Q: What does DFT (LDA) give for Sn4SiGe3O16 in No. 44 (remark: doubtful: it includes the strain energy of another functional's geometry)?
A: The mixing energy relative to SnGeO4 and SnSiO4 in the Immm structure is 4.327 meV atom⁻¹.